First-principles data

## NiPtGe2 (space group Pmc2_1), uniaxially strained by +0.5% along [100]
GGA-PBE results
unit cell dimension a: 3.616 Å
unit-cell parameter b: 6.051 Å
unit-cell parameter c: 5.601 Å
mass density: 10.81 g cm⁻³
average distance from each atom to its closest neighbor: 2.426 Å
shortest Pt nearest-neighbour distance: 2.470 Å

## AlIn2As3 (space group P3m1)
GGA-PBE results
unit cell dimension a: 4.266 Å
unit-cell parameter c: 10.46 Å
mass density: 4.847 g cm⁻³
average distance from each atom to its closest neighbor: 2.574 Å

## Ge2Bi2Te5 (space group Cm), biaxially strained by +1.6% in the (001) plane
GGA-PBE results
unit cell dimension a: 14.05 Å
unit-cell parameter b: 6.296 Å
unit-cell parameter c: 9.835 Å
mass density: 6.442 g cm⁻³
average distance from each atom to its closest neighbor: 2.876 Å
shortest Ge nearest-neighbour distance: 2.744 Å
lab value: unstrained Ge2Bi2Te5 (trigonal, P-3m1): density = 7.17 g/cm³ (293 K, from X-ray cell)

## NiCo4Si10 (space group I4/m), biaxially strained by -1.5% in the (001) plane
GGA-PBEsol results
unit cell dimension a: 8.281 Å
unit-cell parameter c: 5.429 Å
mass density: 5.132 g cm⁻³
average distance from each atom to its closest neighbor: 2.290 Å
shortest Ni nearest-neighbour distance: 2.316 Å
largest Ni–ligand distance in the first coordination shell: 2.316 Å